{"formula": "PbSnS₂", "sg": "P2₁/c, no. 14", "xc": "MACE-MPA-0 (machine-learned potential)", "remark": "doubtful: it includes the strain energy of another functional's geometry", "enthalpy of formation [eV/atom]": -0.48}
{"formula": "ordered Sn₀.₆Si₀.₃Ge₀.₁", "sg": "R3m, no. 160", "xc": "PET-OMAD-S (machine-learned potential)", "enthalpy of formation [eV/atom]": 0.11}
{"formula": "Ta₅Re₆Si", "sg": "Cmmm, no. 65", "xc": "PBEsol", "enthalpy of formation [eV/atom]": -0.35}
{"formula": "ordered Hf₀.₅Zr₀.₅S₂", "sg": "Cm, no. 8", "xc": "r²SCAN+D3(BJ)", "enthalpy of formation [eV/atom]": -1.88}
{"formula": "Cu₆Zn", "sg": "R3̄, no. 148", "xc": "vdW-DF3-opt2", "remark": "doubtful: it includes the strain energy of another functional's geometry", "enthalpy of formation [eV/atom]": -0.04}
{"formula": "ZrNbNO₃", "sg": "P2₁, no. 4", "xc": "HSE06", "enthalpy of formation [eV/atom]": -2.66}
{"formula": "Zr₅Te₆", "sg": "P3̄m1, no. 164", "xc": "optB86b-vdW", "remark": "doubtful: it includes the strain energy of another functional's geometry", "enthalpy of formation [eV/atom]": -0.93}
{"formula": "Ge₁₁C", "sg": "C2, no. 5", "xc": "PBEsol", "enthalpy of formation [eV/atom]": 0.29}
{"formula": "Sr4RhAu", "sg": "P4/mmm", "xc": "r²SCAN", "enthalpy of formation [eV/atom]": -0.38}
{"formula": "La₅Tl₃", "sg": "I4/mcm, no. 140", "xc": "PBEsol", "enthalpy of formation [eV/atom]": -0.39}
{"formula": "12H-CdI₂", "sg": "P3̄m1, no. 164", "case": "two-dimensional crystal, thickness 1 layer", "xc": "N12", "remark": "doubtful: it includes the strain energy of another functional's geometry", "enthalpy of formation [eV/atom]": -0.57}
{"formula": "LuSc₃Nb₄Si₄", "sg": "I4mm, no. 107", "xc": "PBEsol", "enthalpy of formation [eV/atom]": -0.68}
{"formula": "Ba₄Ga", "sg": "I4/m, no. 87", "xc": "r²SCAN", "enthalpy of formation [eV/atom]": -0.21}
{"formula": "Co₆AgCu₇", "sg": "Amm2, no. 38", "xc": "PBEsol", "enthalpy of formation [eV/atom]": 0.14}
{"formula": "ordered Hf₀.₅Ti₀.₅In₀.₅Al₀.₅", "sg": "I4/mmm, no. 139", "xc": "r²SCAN", "enthalpy of formation [eV/atom]": -0.35}
{"formula": "MgCo₄Sn₆", "sg": "I4̄2m, no. 121", "xc": "LDA", "remark": "doubtful: it includes the strain energy of another functional's geometry", "enthalpy of formation [eV/atom]": -0.15}
{"formula": "TiV2Ir", "sg": "Ama2", "xc": "r²SCAN+SOC", "remark": "doubtful: it includes the strain energy of another functional's geometry", "enthalpy of formation [eV/atom]": -0.58}
{"formula": "CuAgZnSiSe₂Te₂", "sg": "C2, no. 5", "xc": "LAK", "remark": "doubtful: it includes the strain energy of another functional's geometry", "enthalpy of formation [eV/atom]": -0.32}
{"formula": "ZrScTi₂Ni₈Al₄", "sg": "I4/mmm, no. 139", "xc": "r²SCAN", "enthalpy of formation [eV/atom]": -0.64}
{"formula": "BaGaTaO₅", "sg": "C2/c, no. 15", "xc": "r²SCAN", "enthalpy of formation [eV/atom]": -2.91}
{"formula": "Nb₈CuNi₃Al₁₂", "sg": "R3̄m, no. 166", "xc": "HSE06", "remark": "doubtful: it includes the strain energy of another functional's geometry", "enthalpy of formation [eV/atom]": -0.56}
{"formula": "Ta₄Mo₃", "sg": "C2/m, no. 12", "xc": "SevenNet-l3i5 (machine-learned potential)", "enthalpy of formation [eV/atom]": -0.15}
{"formula": "NbAu₂", "sg": "I4/mmm, no. 139", "xc": "PET-OMat-S (machine-learned potential)", "enthalpy of formation [eV/atom]": -0.14}
{"formula": "ScSb₅Se₃Te₆", "sg": "Cm, no. 8", "case": "two-dimensional crystal, thickness 1 layer", "xc": "LDA", "remark": "doubtful: it includes the strain energy of another functional's geometry", "enthalpy of formation [eV/atom]": -0.33}
{"formula": "Cd2Ge2PAs3", "sg": "C2", "xc": "LDA", "remark": "doubtful: it includes the strain energy of another functional's geometry", "enthalpy of formation [eV/atom]": -0.06}
{"formula": "BaAl₂Se₄", "sg": "Cccm, no. 66", "xc": "r²SCAN", "enthalpy of formation [eV/atom]": -1.53}
{"formula": "Pd₃Al", "sg": "P4/mbm, no. 127", "xc": "PET-OMat-S (machine-learned potential)", "enthalpy of formation [eV/atom]": -0.65}
{"formula": "Mg₂SeIBr", "sg": "C2/m, no. 12", "xc": "LDA", "enthalpy of formation [eV/atom]": -1.65}
{"formula": "CsHBr₂", "sg": "I4/mcm, no. 140", "xc": "r²SCAN", "enthalpy of formation [eV/atom]": -1.29}
{"formula": "Nb₈Mn₃Fe₅", "sg": "Pm3̄m, no. 221", "xc": "HSE06", "remark": "doubtful: it includes the strain energy of another functional's geometry", "enthalpy of formation [eV/atom]": 0.27}
{"formula": "ordered ZrTe₁.₅Se₀.₅", "sg": "Cm, no. 8", "xc": "MACE-MPA-0 (machine-learned potential)", "enthalpy of formation [eV/atom]": -0.94}
{"formula": "W₃Sn", "sg": "Pm3̄n, no. 223", "xc": "RPA@r²SCAN", "enthalpy of formation [eV/atom]": 0.32}